DFT results

compound	system	method	remark	result
cyclopentadienyl (Cp) adlayer on Al/Ni-terminated NiAl(110)	supercell area of 1.64 nm²	optB88-vdW//rev-vdW-DF2	not checked against measurements; lies above a mixture of thinner and denser layers in rev-vdW-DF2	mean formation energy per adsorbate (3.7 per nm², against CH4(g) and H2(g)) 5.71 eV
adlayer of atomic Ti on Al-terminated γ-TiAl(110)	supercell area of 1.37 nm²	rev-vdW-DF2	not checked against measurements	mean formation energy per adsorbate (0.7 per nm², against Ti(s)) 0.58 eV; mean formation energy per adsorbate (17.5 per nm², against Ti(s)) 0.12 eV; mean formation energy per adsorbate (19.0 per nm², against Ti(s)) 0.14 eV
NH-covered Si-terminated TaSi2(10-12)	supercell area of 1.53 nm²	optB88-vdW//rev-vdW-DF2	not checked against measurements; the surface itself rearranges; at best metastable in rev-vdW-DF2	mean formation energy per adsorbate (16.4 per nm², against NH3(g) and H2(g)) -0.58 eV
adlayer of EtCp on Rh(111)	supercell area of 1.57 nm²	RPBE//rev-vdW-DF2	not checked against measurements; a forced packing, past saturation	mean formation energy per adsorbate (3.8 per nm², against CH4(g) and H2(g)) 8.66 eV
platinum (111) surface with adsorbed SiF	supercell area of 1.29 nm²	rev-vdW-DF2	-	mean formation energy per adsorbate (0.8 per nm², against HF(g), SiH4(g) and H2(g)) -3.53 eV; mean formation energy per adsorbate (2.3 per nm², against HF(g), SiH4(g) and H2(g)) -3.46 eV; mean formation energy per adsorbate (4.7 per nm², against HF(g), SiH4(g) and H2(g)) -3.35 eV
layer of adsorbed OH on Si-terminated hexagonal MoSi2(10-11)	supercell area of 1.07 nm²	rev-vdW-DF2	not checked against measurements; the surface itself rearranges	mean formation energy per adsorbate (3.7 per nm², against H2O(g) and H2(g)) -1.12 eV; mean formation energy per adsorbate (7.5 per nm², against H2O(g) and H2(g)) -1.05 eV; mean formation energy per adsorbate (11.2 per nm², against H2O(g) and H2(g)) -1.06 eV; mean formation energy per adsorbate (13.1 per nm², against H2O(g) and H2(g)) -1.04 eV; mean formation energy per adsorbate (15.0 per nm², against H2O(g) and H2(g)) -1.00 eV
adsorbed layer of Cl atoms on Al/Ru-terminated RuAl(110)	supercell area of 1.01 nm²	r2SCAN+rVV10//rev-vdW-DF2	not checked against measurements; the slab's lower magnetic state isn't used	mean formation energy per adsorbate (1.0 per nm², against Cl2(g)) -2.51 eV; mean formation energy per adsorbate (3.0 per nm², against Cl2(g)) -2.55 eV; mean formation energy per adsorbate (4.9 per nm², against Cl2(g)) -2.53 eV; mean formation energy per adsorbate (5.9 per nm², against Cl2(g)) -2.54 eV; mean formation energy per adsorbate (7.9 per nm², against Cl2(g)) -2.49 eV; mean formation energy per adsorbate (9.9 per nm², against Cl2(g)) -2.22 eV
ruthenium (10-15) surface with adsorbed HCOO	supercell area of 1.35 nm²	RPBE//rev-vdW-DF2	a forced packing, past saturation	mean formation energy per adsorbate (11.8 per nm², against H2O(g), CH4(g) and H2(g)) 2.84 eV
an adlayer of Cp on Si-terminated ZrSi2(021) (axes c < a < b)	1.53 nm² cell	RPBE//rev-vdW-DF2	not checked against measurements; at best metastable in rev-vdW-DF2; a forced packing, past saturation	mean formation energy per adsorbate (6.6 per nm², against CH4(g) and H2(g)) 8.35 eV
SiCl-covered Si-terminated CoSi2(111)	supercell area of 1.12 nm²	r2SCAN+rVV10//rev-vdW-DF2	not checked against measurements; the surface itself rearranges	mean formation energy per adsorbate (11.7 per nm², against SiH4(g), HCl(g) and H2(g)) -0.89 eV
N/IrSi(011), Si-terminated, axes b < a < c	supercell area of 1.57 nm²	r2SCAN+rVV10//rev-vdW-DF2	not checked against measurements; the surface itself rearranges; lies above a mixture of thinner and denser layers in rev-vdW-DF2	mean formation energy per adsorbate (2.5 per nm², against N2(g)) 0.66 eV; mean formation energy per adsorbate (5.1 per nm², against N2(g)) 0.61 eV
an adlayer of atomic C on Si-terminated NiSi2(111)	1.15 nm² cell	r2SCAN+rVV10//rev-vdW-DF2	not checked against measurements	mean formation energy per adsorbate (0.9 per nm², against CH4(g) and H2(g)) 3.69 eV
adsorbate layer of SiH on Si-terminated C54-type TiSi2(111)	supercell area of 1.36 nm²	rev-vdW-DF2	not checked against measurements; the surface itself rearranges	mean formation energy per adsorbate (6.6 per nm², against SiH4(g) and H2(g)) -0.41 eV; mean formation energy per adsorbate (8.8 per nm², against SiH4(g) and H2(g)) -0.40 eV; mean formation energy per adsorbate (11.0 per nm², against SiH4(g) and H2(g)) -0.31 eV; mean formation energy per adsorbate (13.2 per nm², against SiH4(g) and H2(g)) -0.18 eV
CoSi(100) slab with Co/Si termination and a NH adsorbate layer	supercell area of 1.17 nm²	r2SCAN+rVV10//rev-vdW-DF2	not checked against measurements; the surface itself rearranges; the slab's lower magnetic state isn't used	mean formation energy per adsorbate (17.9 per nm², against NH3(g) and H2(g)) 0.49 eV; mean formation energy per adsorbate (20.5 per nm², against NH3(g) and H2(g)) 0.63 eV
adsorbed layer of C atoms on Al-terminated theta-CuAl2(001)	supercell area of 1.46 nm²	RPBE//rev-vdW-DF2	not checked against measurements	mean formation energy per adsorbate (0.7 per nm², against CH4(g) and H2(g)) 2.09 eV
an adlayer of CN on Al/Sc-terminated Al3Sc(111)	1.16 nm² cell	optB88-vdW//rev-vdW-DF2	not checked against measurements; the surface itself rearranges; at best metastable in rev-vdW-DF2; may be far too high, as forms that rebuild the surface were set aside	mean formation energy per adsorbate (10.3 per nm², against CH4(g), NH3(g) and H2(g)) 2.10 eV
CH adlayer on the Ru/Si-terminated RuSi(110) surface (CsCl structure)	supercell area of 0.97 nm²	r2SCAN+rVV10//rev-vdW-DF2	not checked against measurements	mean formation energy per adsorbate (1.0 per nm², against CH4(g) and H2(g)) 1.68 eV; mean formation energy per adsorbate (4.1 per nm², against CH4(g) and H2(g)) 1.51 eV; mean formation energy per adsorbate (6.2 per nm², against CH4(g) and H2(g)) 1.53 eV; mean formation energy per adsorbate (8.2 per nm², against CH4(g) and H2(g)) 1.62 eV; mean formation energy per adsorbate (9.3 per nm², against CH4(g) and H2(g)) 1.70 eV; mean formation energy per adsorbate (10.3 per nm², against CH4(g) and H2(g)) 1.74 eV
an adlayer of Al(CH3) on Ni(111)	0.85 nm² cell	optB88-vdW//rev-vdW-DF2	not checked against measurements	mean formation energy per adsorbate (1.2 per nm², against Al(s), CH4(g) and H2(g)) -1.07 eV; mean formation energy per adsorbate (3.5 per nm², against Al(s), CH4(g) and H2(g)) -1.10 eV; mean formation energy per adsorbate (4.7 per nm², against Al(s), CH4(g) and H2(g)) -1.11 eV; mean formation energy per adsorbate (5.9 per nm², against Al(s), CH4(g) and H2(g)) -1.13 eV; mean formation energy per adsorbate (7.1 per nm², against Al(s), CH4(g) and H2(g)) -1.11 eV; mean formation energy per adsorbate (8.3 per nm², against Al(s), CH4(g) and H2(g)) -1.07 eV
Al-terminated Al3Ti(110) with additional Al adatoms on top	supercell area of 1.4 nm²	optB88-vdW//rev-vdW-DF2	not checked against measurements; lies above a mixture of thinner and denser layers in rev-vdW-DF2	mean formation energy per adsorbate (8.6 per nm², against Al(s)) -0.01 eV; mean formation energy per adsorbate (10.7 per nm², against Al(s)) -0.01 eV; mean formation energy per adsorbate (12.9 per nm², against Al(s)) 0.00 eV; mean formation energy per adsorbate (15.0 per nm², against Al(s)) 0.00 eV
Mo(110) surface with a cyclopentadienyl adlayer	supercell area of 1.75 nm²	optB88-vdW//rev-vdW-DF2	not checked against measurements	mean formation energy per adsorbate (0.6 per nm², against CH4(g) and H2(g)) 3.56 eV; mean formation energy per adsorbate (1.1 per nm², against CH4(g) and H2(g)) 3.58 eV; mean formation energy per adsorbate (1.7 per nm², against CH4(g) and H2(g)) 3.63 eV; mean formation energy per adsorbate (2.3 per nm², against CH4(g) and H2(g)) 3.68 eV; mean formation energy per adsorbate (2.9 per nm², against CH4(g) and H2(g)) 3.75 eV; mean formation energy per adsorbate (3.4 per nm², against CH4(g) and H2(g)) 3.97 eV
iridium (211) surface with adsorbed CN	supercell area of 1.09 nm²	rev-vdW-DF2	-	mean formation energy per adsorbate (0.9 per nm², against CH4(g), NH3(g) and H2(g)) 1.57 eV; mean formation energy per adsorbate (2.7 per nm², against CH4(g), NH3(g) and H2(g)) 1.63 eV; mean formation energy per adsorbate (4.6 per nm², against CH4(g), NH3(g) and H2(g)) 1.93 eV; mean formation energy per adsorbate (5.5 per nm², against CH4(g), NH3(g) and H2(g)) 2.00 eV; mean formation energy per adsorbate (6.4 per nm², against CH4(g), NH3(g) and H2(g)) 2.10 eV; mean formation energy per adsorbate (8.2 per nm², against CH4(g), NH3(g) and H2(g)) 2.26 eV
atomic I adlayer on Al-terminated Al3Ta(110)	supercell area of 1.4 nm²	rev-vdW-DF2	not checked against measurements; at best metastable in rev-vdW-DF2	mean formation energy per adsorbate (7.2 per nm², against I2(g)) -1.33 eV
adlayer of dmap on Ni/Si-terminated NiSi(111)	1.54 nm² cell, dmap: 1-dimethylamino-2-propoxide	r2SCAN+rVV10//rev-vdW-DF2	not checked against measurements	mean formation energy per adsorbate (0.6 per nm², against CH4(g), H2O(g), NH3(g) and H2(g)) 2.68 eV; mean formation energy per adsorbate (1.3 per nm², against CH4(g), H2O(g), NH3(g) and H2(g)) 2.80 eV; mean formation energy per adsorbate (1.9 per nm², against CH4(g), H2O(g), NH3(g) and H2(g)) 2.92 eV; mean formation energy per adsorbate (2.6 per nm², against CH4(g), H2O(g), NH3(g) and H2(g)) 2.97 eV; mean formation energy per adsorbate (3.9 per nm², against CH4(g), H2O(g), NH3(g) and H2(g)) 3.54 eV
CH3O adsorbed on Si-terminated tetragonal WSi2(112)	supercell area of 1.24 nm²	optB88-vdW//rev-vdW-DF2	not checked against measurements; the surface itself rearranges; at best metastable in rev-vdW-DF2; may be far too high, as forms that rebuild the surface were set aside	mean formation energy per adsorbate (12.9 per nm², against CH4(g), H2O(g) and H2(g)) 0.71 eV